- CrSi2-type TaGe₂: rev-vdW-DF2 D(E) averaged from about 0.4 eV below to about 0.4 eV above E_F 0.332 states/eV per atom
- SnHfTa2S8 (space group P2/m): vdW-DF-C09 D(E) averaged from about 0.4 eV below to about 0.4 eV above E_F 0.365 states/eV per atom
- Sn₂CGe (space group P3m1): HSE06 hybrid DFT D(E) averaged from about 0.4 eV below to about 0.4 eV above E_F 0.117 states/eV per atom
- FeCoNi3 (space group Cm): AM05 D(E) averaged from about 0.4 eV below to about 0.4 eV above E_F 1.182 states/eV per atom, spin polarisation of the electronic states near the Fermi level -58.25 %, highest spin magnetic moment among all atomic sites 2.490 μ_B